{"formula": "Al2O3 on cation-terminated In0.5Ga0.5As(001)", "case": "mean line of the regular Ga atoms inside the In0.5Ga0.5As in a stack", "xc": "HSE06 ΔSCF", "remark": "one small model of the interface; the alloy is an ordered stand-in", "Ga 2p XPS chemical shift relative to the free GaCl3 molecule (solid referred to the valence band edge of In0.5Ga0.5As, molecule to the vacuum level) [eV]": -9.54}